According to MS0, the (11-20) surface of MgBiO3 (R-3) (11.1 Å film) has a theoretical smallest valence-to-conduction band gap at the same k-point of 1.679 eV.
At the PBEsol+DMFT level, O substituting for N in Co3GaN (R-3m) (1 in 7) shows a highest long-lived on-site d-electron moment in the paramagnetic (PM) phase of 0.519 μ_B and a largest instantaneous d-electron local moment of 1.494 μ_B.